Computed values

Heusler ScNi2Sn (Fm-3m)
functional: MS2
calculated Eg: 0.00 eV